At the r²SCAN level, CoSiV (F4̄3m) (+2.4% biaxial strain in the (001) plane) shows a total energy per atom referenced to zero strain of 17.16 meV/atom and a ⟨σ∥⟩ (tension positive) of 8.621 GPa. According to EAM (force field), Ag2Cu3 (R-3m) has an elastic tensor component C44 of 23.27 GPa, a Poisson's ratio (Voigt–Reuss–Hill average) of 0.368, a longitudinal sound velocity vl (polycrystalline) of 4.196 km s⁻¹, a vt (polycrystal) of 1.919 km s⁻¹ and a Debye characteristic temperature from elastic data of 259.2 K. At the OFR2 level, InMg₃Zn₂ (P4/mmm) shows a formation enthalpy of -0.07 eV per atom. According to GGA-PBEsol, AsGa₃P₂ (P3m1) (-2.25% biaxial strain in the (0001) plane) has a computed energy gap of 1.01 eV.